compound	space group	case	method	result
AsB<sub>2</sub>N	P3m1, trigonal	-	DFT-PBEsol	E<sub>f</sub> 0.08 eV per atom
LiNbS<sub>3</sub>	Cc, monoclinic	16 GPa	DFT-PBEsol	calculated energy gap 0.37 eV